First-principles data

SevenNet-0+D3(BJ) (machine-learned potential) predicts that a neutral Se vacancy in Cd4TeSe3 (P-43m) (32-atom cell, from the pure elements) has a formation energy of 2.5 eV.
DFT (LDA) predicts that a neutral Te-site vacancy (V_Te) (site 6 of 7) in ordered MoSe0.25Te1.75 (P3m1, trigonal) (pure-element reservoirs, 36-atom supercell) (remark: doubtful: it includes the strain energy of another functional's geometry) has a formation energy of 2.9 eV.
PET-OMat-S (machine-learned potential) predicts that a neutral Sn-site vacancy (V_Sn) in S7 Sn3 Te1 Ti1 (R3m, rhombohedral) (pure-element reservoirs, 24-atom supercell) has a formation energy of 2.1 eV.
DFT-PBEsol predicts that a neutral Co vacancy (site 1 of 2) in Co3NiSi8 (C2/m) (36-atom cell, from the pure elements) has a formation energy of 2.6 eV.
RPBE gives a neutral Ge-site vacancy (v_Ge) in A15 V3Ge (Pm-3n, cubic) (supercell of 32 atoms, under vanadium-rich conditions) (remark: doubtful: it includes the strain energy of another functional's geometry) a formation energy of 2.9 eV.
SevenNet-l3i5 (machine-learned potential) gives neutral C on the N site (C_N) (site 1 of 2) in C1 N3 Ti4 (Cmmm, orthorhombic) (pure-element reservoirs, 32-atom supercell) a formation energy of 1.7 eV.
MACE-MPA-0 (machine-learned potential) gives a neutral Fe-site vacancy (V_Fe) in full-Heusler Co2FeAl (pure-element reservoirs, 32-atom supercell) a formation energy of 2.0 eV.
vdW-DF2 predicts that a neutral Li vacancy in Li2RhPtGa4 (R-3m) (32-atom cell, from the pure elements) (remark: doubtful: it includes the strain energy of another functional's geometry) has a formation energy of 0.1 eV.
MACE-MPA-0 (machine-learned potential) gives a neutral O-site vacancy (V_O) (site 4 of 8) in Ge1 O8 Ti3 (Cm, monoclinic) (pure-element reservoirs, 36-atom supercell) a formation energy of 3.9 eV.
DFT-PBE gives neutral Ir on the Au site (Ir_Au) in Ag2 Au1 Ir1 (Pmm2, orthorhombic) (pure-element reservoirs, 32-atom supercell) a formation energy of 0.3 eV.
DFT-PBEsol gives a neutral interstitial H atom (H_i) in ordered ZnS0.5Te0.5 (P3m1, trigonal) (pure-element reservoirs, 36-atom supercell) (remark: doubtful) a formation energy of 1.4 eV.
DFT (LDA) gives a neutral As-site vacancy (V_As) (site 1 of 5) in Al2 As5 Ga4 Sb1 (P3m1, trigonal) (pure-element reservoirs, 36-atom supercell) (remark: doubtful: it includes the strain energy of another functional's geometry) a formation energy of 3.6 eV.
DFT-PBE gives neutral Si on the Pb site (Si_Pb) in C2 Pb1 Si1 (R3m, rhombohedral) (-1% biaxial epitaxial strain on (0001) (ordered-phase indexing), 28-atom simulation cell, elemental phases as reference) (remark: doubtful) a formation energy of -4.1 eV.
DFT-PBEsol gives neutral S on the Ta site (S_Ta) in a sheet of tantalum disulfide (supercell of 36 atoms, under sulfur-rich conditions) a formation energy of 0.9 eV.
SevenNet-0 (machine-learned potential) predicts that neutral interstitial F (F_i) in gallium fluoride (R-3c, rhombohedral) (supercell of 32 atoms, under fluorine-rich conditions) (remark: doubtful) has a formation energy of 1.4 eV.
DFT (LDA) gives a neutral Zn-on-Mg antisite in MgZnSi2N4 (Pc) (32-atom cell, from the pure elements) (remark: doubtful: it includes the strain energy of another functional's geometry) a formation energy of 1.6 eV.
PBE+D3(BJ) predicts that neutral interstitial Ga (Ga_i) in ordered GaP0.25As0.75 (Pmm2, orthorhombic) (pure-element reservoirs, 32-atom supercell) (remark: doubtful: it includes the strain energy of another functional's geometry) has a formation energy of 3.0 eV.
PBE+D3 predicts that a neutral O-site vacancy (V_O) (next to 2 Mg and 4 Zn) in ordered Mg0.25Zn0.75O (Pm-3m, cubic) (pure-element reservoirs, 32-atom supercell) (remark: doubtful: the cell isn't fully relaxed) has a formation energy of 4.7 eV.
MACE-MPA-0 (machine-learned potential) gives a neutral Mg vacancy (6-fold site) in Mg3Sb2 (P-3m1) (45-atom cell, Sb-rich) a formation energy of 0.6 eV.
SevenNet-l3i5 (machine-learned potential) gives a neutral O vacancy (site 2 of 3) in BaSrTa2O6 (P4/mmm) (30-atom cell, from the pure elements) a formation energy of 5.8 eV.
DFT-r2SCAN predicts that a neutral Mg-site vacancy (V_Mg) in Cd1 Mg1 O6 Si1 Sn1 (R3, rhombohedral) (pure-element reservoirs, 70-atom supercell) has a formation energy of 8.9 eV.
DFT-PBEsol predicts that a neutral Sn vacancy in SnSiC2 (P63mc) (32-atom cell, from the pure elements) has a formation energy of 5.6 eV.
SevenNet-l3i5+D3(BJ) (machine-learned potential) predicts that neutral Se on the Sn site (Se_Sn) (site 3 of 4) in ordered SnS1.75Se0.25 (P1, triclinic) (pure-element reservoirs, 24-atom supercell) has a formation energy of 2.5 eV.
PET-MAD-S 1.6 (machine-learned potential) predicts that neutral Mo on the W site (Mo_W) (site 1 of 2) in Mo1 N4 Ta1 W2 (P3m1, trigonal) (pure-element reservoirs, 32-atom supercell) has a formation energy of -0.3 eV.
DFT (LDA) gives a neutral Se-site vacancy (V_Se) (site 4 of 4) in ordered In0.25Ga0.75Se (P3m1, trigonal) (pure-element reservoirs, 32-atom supercell) a formation energy of 3.1 eV.
DFT-PBEsol gives a neutral Sn-on-Ge antisite in Sn2GeSi5 (P-42m) (32-atom cell, from the pure elements) a formation energy of 0.2 eV.
DFT-PBE predicts that a neutral N-site vacancy (V_N) (next to 1 Al, 1 Ga and 2 In) in Al2 Ga3 In1 N6 (Cm, monoclinic) (pure-element reservoirs, 36-atom supercell) has a formation energy of 2.4 eV.
DFT-PBEsol gives a neutral Ta-site vacancy (V_Ta) (next to 3 S and 3 Se) in Mo2 S1 Se7 Ta2 (P3m1, trigonal) (pure-element reservoirs, 36-atom supercell) (remark: doubtful: it includes the strain energy of another functional's geometry) a formation energy of 4.2 eV.
DFT-PBEsol gives a neutral Ru-site vacancy (V_Ru) in Nb1 Ru2 Ti1 (P4/mmm, tetragonal) (pure-element reservoirs, 32-atom supercell) a formation energy of 1.4 eV.
LAK predicts that a neutral Zr-site vacancy (V_Zr) in zirconium nitride (P63/mmc, hexagonal) (+0.8% biaxial (0001) strain, 36-atom supercell, Zr-rich conditions) (remark: doubtful: it includes the strain energy of another functional's geometry) has a formation energy of 3.5 eV.
DFT-PBE predicts that a neutral N-site vacancy (V_N) (site 1 of 8) in ordered Ge0.5Si2.5N4 (Pm, monoclinic) (pure-element reservoirs, 28-atom supercell) (remark: doubtful) has a formation energy of 4.1 eV.
DFT-PBE gives a neutral interstitial Cu atom (Cu_i) in rock-salt tin selenide (pure-element reservoirs, 32-atom supercell) (remark: doubtful: it includes the strain energy of another functional's geometry) a formation energy of 1.5 eV.